Simulation summary

Task: estimate the DFT-r2SCAN result for anatase titanium(IV) oxide (I4₁/amd, tetragonal).
Answer: r2SCAN isotope effect P = (κ_pure − κ_nat)/κ_nat on the lattice thermal conductivity at 300 K 0.3 %